HSE06 on r²SCAN geometries run on amorphous InGaZnO4, O atom (neighbours Ga at 1.89 Å (which has 4 O), Zn at 1.95 Å (4 O), In at 2.30 Å (6 O), In at 2.50 Å (5 O); 3.98 Å from the defect) at an O vacancy (charge +2; the missing O was bonded to 3 In and 1 Zn; nearest metals In at 2.1 Å, Zn at 2.2 Å, In at 2.4 Å, In at 2.9 Å and Ga at 3.0 Å) (remark: such values missed their lab check; a learned potential made the glass) finished: quadrupole coupling C_Q of ¹⁷O = 4.12 MHz, field-gradient asymmetry η = 0.55